Calculated properties

At the r²SCAN level, Ge$_3$Pb$_2$C$_3$ (No. 42) shows a mass density of 7.917 g cm⁻³, a mean nearest-neighbour (NN) spacing of 2.148 Å, a length of lattice vector a of 7.192 Å, a cell parameter along the b axis of 7.415 Å, a lattice parameter c of 10.51 Å and an average distance from the Pb site to its 3 nearest neighbors of 2.327 Å.